DFT results

1. amorphous Zr78Nb22: r2SCAN (remark: a learned potential made the glass) harmonic heat capacity (100 K) 0.203 J/(g K), harmonic heat capacity (150 K) 0.237 J/(g K), harmonic heat capacity (200 K) 0.251 J/(g K), harmonic heat capacity (250 K) 0.259 J/(g K), harmonic heat capacity (300 K) 0.263 J/(g K), harmonic heat capacity (400 K) 0.267 J/(g K)
2. amorphous 50.4In2O3–49.6ZnO (mol%): r²SCAN+rVV10 (remark: a learned potential made the glass) electronic dielectric constant 4.52, static dielectric constant 14.5
3. amorphous SiO2, interstitial H, mean over sites: HSE06 (remark: this method missed its lab check; a learned potential made the glass; HSE06 spreads holes too much in silica) vertical level above valence band (charge -1 to 0) 1.43 eV, vertical level below conduction band (charge -1 to 0) 6.06 eV
4. amorphous 93.6TiO2–6.4Y2O3 (mol%): r²SCAN+rVV10 (remark: a learned potential made the glass) density 4.13 g/cm³